First-principles data

compound	symmetry	system	method	remark	result
Al7BN8	Cm	Li on Al's site, an ordered alloy, on the 4b site with 4 N neighbours at a mean 1.90 Å	r²SCAN	this charge state isn't settled	Bader charge on Li for defect charge state q = +4 0.86 e; Bader charge on Li for defect charge state q = +1 0.87 e; Bader charge on Li for defect charge state q = -2 0.87 e
CH₄ adsorbed on the Al/Ru-terminated RuAl(110) surface	-	-	detailed balance with unit sticking on r2SCAN+rVV10//rev-vdW-DF2	the same calculation in rev-vdW-DF2 missed its lab check on binding energies; the slab's lower magnetic state isn't used	log10 k_des (s⁻¹) at 200 °C 10.7; log10 k_des (s⁻¹) at 300 °C 11.0; log10 k_des (s⁻¹) at 400 °C 11.2
reaction Rh(MeCp)(chd)(g) + 12 HCOOH(g) → Rh(s) + 24 CO(g) + 39/2 H2(g)	-	chd: 1,3-cyclohexadiene	RPBE//rev-vdW-DF2	this method missed its lab check, putting depositions too far uphill	reaction energy without zero-point or thermal corrections 25.02 eV; reaction free energy at 200 °C with each gas at 1 bar -0.35 eV; reaction free energy at 300 °C with each gas at 1 bar -4.57 eV; reaction free energy at 400 °C with each gas at 1 bar -8.83 eV
Y₂Si₂O₇ (amorphous)	-	reaction Si-O + NH3 → Si-NH2 + H-O of one molecule with one Si-O bond, one scissile bond (1.61 Å, chosen for a low TS), attacked Si center bound to 4 O, leaving-group O to 1 Si and 2 Y at 88° and 141° to the scissile bond	r2SCAN+rVV10	a learned potential made the glass; other bonds change too; the highest of 2 saddles; the attacked bond doesn't fully break	zero-point energy (ZPE) contribution to the transition state energy, referenced to the isolated molecule and the empty glass 0.05 eV
Mg-on-Al substitutional defect near the amorphous Al₂O₃/amorphous InGa₃Zn₂O₈ heterointerface	-	0.0 Å into the amorphous InGa3Zn2O8 from interface 1, at a site bonded to 5 O, Fermi level at the VBM of amorphous InGa3Zn2O8, against hcp Mg and fcc Al	HSE06	one site in one model; a hybrid's energy for a metal is a doubtful reference; not checked against measurements	formation energy (q = +1) 2.97 eV; formation energy (q = 0) 4.10 eV; formation energy (q = -1) 4.85 eV
zincblende GaAs	F-43m	complex of a vacancy on the gallium sublattice and tellurium replacing arsenic (V_Ga–Te_As), charge 0, spin 1, about C3v symmetry, nucleus: Ga with 4 As at 2.44 to 2.47 Å, 2.44 Å from the atom with the most spin, mean of 3 alike	DD-PBE0 on HSE06 geometries	the ground state is unsure; probably depends on the cell's size; the isotropic part lacks core polarization	gallium-69 contact hyperfine constant -15.7 MHz; ⁶⁹Ga anisotropic hyperfine parameter b (A∥ = a + 2b) 1.06 MHz
amorphous HfO2 on amorphous InGaZnO4	-	O atom (bonded to 3 Ga at 1.88 to 2.00 Å; 2.9 Å from the defect's centre; 4.8 Å into the amorphous InGaZnO4 from the other interface) at an O vacancy (charge 0; 6.5 Å into the amorphous InGaZnO4 from the interface) in a stack	PBEsol ΔSCF on HSE06 geometries	atoms' shifts narrowly missed their lab check; one small model of the interface	O 1s XPS peak shift toward higher binding energy from the average position inside the amorphous InGaZnO₄ before the defect is introduced 0.65 eV; O 1s core-level shift in the initial-state approximation, relative to the average for atoms inside the amorphous InGaZnO₄ in the absence of the defect 0.69 eV; final-state contribution to the O 1s core-level shift relative to the mean line inside defect-free amorphous InGaZnO₄ -0.04 eV
rocksalt MgO	-	complex of a vacancy on the magnesium sublattice and sodium replacing magnesium (V_Mg–Na_Mg), charge 0, spin 3/2, about Cs symmetry, nucleus: O with 6 Mg at 2.07 to 2.14 Å, 2.8 Å from the atom with the most spin	HSE06	-	isotropic hyperfine parameter a for ¹⁷O -2.30 MHz; ¹⁷O dipolar hyperfine coupling T (A∥ = a_iso + 2T) -3.53 MHz; ¹⁷O quadrupole coupling constant -1.14 MHz; asymmetry of the EFG tensor 0.41; net spin within the atom's Voronoi cell 0.060 electrons; site-projected net spin of s character (PAW sphere) 0.001 electrons
Zr in place of one Ru atom 4.6 Å below the Ru(10-10) surface	-	-	r2SCAN+rVV10 on rescaled rev-vdW-DF2 geometries	the same calculation in rev-vdW-DF2 missed its lab check on pure metals	Zr_Ru defect formation energy with chemical potentials from solid Zr and solid Ru -0.43 eV
NbAl3	I4/mmm	Bi on Al's site, the lowest of the inequivalent sites, rich limits set by the pure elements or spontaneous vacancies, ignoring other compounds	PBEsol on r2SCAN geometries	not checked against measurements	Bi impurity formation energy in the Nb-rich limit, referenced to bulk Bi 1.62 eV; Bi impurity formation energy in the Al-rich limit, referenced to bulk Bi 2.19 eV
Co substituting for Sc at the coincidence interface of Al₃Sc(111) with two sheets of graphene	-	solute replacing Sc at its most compressed site, area per solute 0.87 nm², 3:16 surface unit-cell matching, misorientation 30°, graphene ε = 1.8% / 1.8%	r2SCAN+rVV10	not checked against measurements; an idealized interface, with no sites tried inside the graphene	solute segregation energy, referenced to a substitutional site in bulk Al₃Sc (negative values favour segregation) -0.54 eV
LaF3(0001)	-	ligand transfer F* + B(OCH3)3 → OCH3* + BF(OCH3)2, which hands OCH3 to a top La atom (originally bonded to 9 F), 1.33 nm² cell	rev-vdW-DF2//r2SCAN+rVV10	r2SCAN+rVV10 missed its lab check on barriers; a higher saddle may lie on the way; a lower path may exist; the saddle covers only a later part of the step	activation energy from the adsorbed state 1.12 eV; transition state energy with respect to the separated reactants 0.16 eV
Si(100)-(2×1) with every dimer capped by one OH and one H, the OH groups aligned on one side of the row	-	C atom (in a molecule with no bond to the surface; bonded to H, O and C) of intact adsorbed benzaldehyde, adsorbate coverage of 0.85 per nm²	PBEsol ΔSCF on r2SCAN+rVV10 geometries	its lab check passed, but had no case like this; the surface is metastable, as it has a lower form; at best metastable, as a reacted form is lower; less sure, as electrons probably drifted into a level that the hole pulls down; a charge-transfer final state, so the main line may lie higher	C 1s BE (vs. E_vac of the adsorbate-free surface, one-point calibration to experiment) 291.14 eV
zinc-blende BP	F-43m	F on P's site, charge -1, 1 unpaired electron, F relaxed off the site, no free-carrier scattering, 1e20 defects/cm³	PBEsol (partly with r2SCAN force constants) + T-matrix and Boltzmann transport	the same calculation in r2SCAN missed its lab check on dopants that give free carriers; leaves out scattering by the defect's spin or reorientation; from a small supercell, whose images affect the defect strongly	mean phonon-defect scattering rate τ⁻¹ at 1.5 THz from the force-constant perturbation V_K alone 0.34 ns⁻¹; mean phonon-defect scattering rate τ⁻¹ at 2 THz from the force-constant perturbation V_K alone 1.3 ns⁻¹; mean phonon-defect scattering rate τ⁻¹ at 3 THz from the force-constant perturbation V_K alone 26 ns⁻¹; mean phonon-defect scattering rate τ⁻¹ at 4 THz from the force-constant perturbation V_K alone 80 ns⁻¹; mean phonon-defect scattering rate τ⁻¹ at 6 THz from the force-constant perturbation V_K alone 150 ns⁻¹; mean phonon-defect scattering rate τ⁻¹ at 8 THz from the force-constant perturbation V_K alone 130 ns⁻¹
hydroxylated monoclinic HfO2(-111), with 2.3 terminal OH and 2.3 bridging OH per nm²	-	reaction O-H* + Sb(OEt)3 → O-Sb(OEt)2* + EtOH (first ligand exchange), 1.31 nm² cell	ωB97M-V//r2SCAN+rVV10	not checked against measurements; other bonds change too	energy of adsorption before reaction, with negative values for bound states -2.50 eV; reaction energy from separated reactants to separated products -1.20 eV; reaction energy excluding product desorption (separated reactants to adsorbed products) -2.28 eV; product desorption energy 1.08 eV
amorphous SiO2 with 4.1 F per nm²	-	etch step (*O)3SiF + H2O(g) → (*O)2SiF(OH) + *OH (H2O breaking the Si-O back bond), at the Si that starts bonded to F at 1.56, O at 1.61, O at 1.62 and O at 1.64 Å, whose 1.62 Å bond breaks, 1.45 nm² cell	RPBE//r2SCAN+rVV10	r2SCAN+rVV10 missed its lab check on barriers; one patch of a glass that a learned potential made; one site of one small amorphous model; the surface is metastable, as it has a lower form	activation energy from the adsorbed state 0.95 eV; TS energy relative to isolated reactants 1.20 eV; ΔE‡_rev 2.05 eV; ΔE‡_overall (maximum of E_j − E_i with state j after state i) 1.20 eV
sphalerite ZnTe	-	magnesium replacing zinc (Mg_Zn), charge q = 0, n_def = 1×10²⁰ cm⁻³	r2SCAN + T-matrix and Boltzmann transport	this method missed its lab check; the change in the bonds probably reaches beyond the atoms calculated	κ_L reduction at 300 K 10 %; additional thermal resistivity at 300 K 6.2 m K/kW
an extra Fe atom in organosilicate glass (SiCOH) with CH2 as a quarter of its bridges	-	charge 0, mean over cells	r²SCAN	the glass is a bond-switching model	Bader net charge q_B of Fe at the top of the migration barrier 0.62 e; M_tot at the migration TS 4 μB; d_NN(Fe) at the migration transition state 1.56 Å; saddle-point strain energy of the amorphous network during migration 3.05 eV
the aqueous cleavage of the Si-N bond of Si(OSiH3)(NH2)2-NHSiH3 (a cluster model of silicon oxynitride) by H3PO4 with H3O⁺	-	3 further explicit waters, etchant at 1 mol/L, its parts already together, associative path	ωB97M-V/SMD//B3LYP-D4	this method missed its lab check	ΔE_elec of the reactant complex vs. separated reactants -97.1 kJ/mol; electronic energy of transition state 1 (silicon–oxygen bond formation) referenced to the infinitely separated reactants -94.1 kJ/mol; electronic energy of intermediate 1 (adduct) referenced to the infinitely separated reactants -165.5 kJ/mol; electronic energy change from the separated reactants to the second transition state, in which a new Si–O bond is formed -133.7 kJ/mol; E_el(INT2, adduct) − E_el(separated reactants) -163.5 kJ/mol; relative electronic energy of TS3 (H transfer, separated reactants set to zero) -152.7 kJ/mol
gaseous AuMe(NH3)	-	name: ammine(methyl)gold	G0W0@ωB97X-D3(BJ)//ωB97X-D3(BJ)	not checked against measurements	ionisation energy of occupied level 7, counted from the highest, degenerate levels grouped 20.7 eV; ionisation energy of occupied level 8, counted from the highest, degenerate levels grouped 29.5 eV
monoclinic ZrO₂	-	beryllium replacing zirconium (Be_Zr), net spin moment: 1 μB for charge -1, 0 μB for charge -2	DD-r2SCAN	it has rearranged away from the named sites; one charge is never the lowest (negative U); from an extrapolated curve; such barriers missed their lab check, and real ones can be far lower	Marcus barrier for electron capture in charge state -1 1.98 eV
MoP	P-6m2	vacancy-mediated germanium diffusion, occupying the P lattice site, associated with a missing P atom	r²SCAN	this method missed its lab check	activation energy of diffusion at a fixed vacancy concentration 1.92 eV
non-crystalline In–Ga–Zn oxide with [In]:[Ga]:[Zn] = 1:3:6	-	Zn atom (bonded to 4 O; 2.50 Å from the defect) at interstitial H (charge +1; as a hydroxyl; nearest metals Zn at 2.3 Å, Zn at 2.4 Å, Zn at 2.5 Å, Zn at 2.6 Å and In at 2.8 Å)	HSE06 on r2SCAN geometries	such values missed their lab check; a learned potential made the glass; includes a lasting rearrangement of the glass	QCC C_Q for Zn-67 -22.0 MHz
acidic Cd–Se hydrolysis (cluster: Cd(OH)(H₂O)₂-SeH, model for: CdSe, etchant: aq. H₃O⁺)	-	hydrolysis reaction, 3 additional explicit waters, etchant concentration 1 mol/L	LC-ωPBE-D3(BJ)/SMD//B3LYP-D4	this method missed its lab check; includes the metal's uptake of water; the metal may hold too few waters	relative Gibbs energy of the pre-reactive complex (25 °C, separated reactants as zero) -46.8 kJ/mol; ΔG(separated reactants → product complex) at 25 °C -8.4 kJ/mol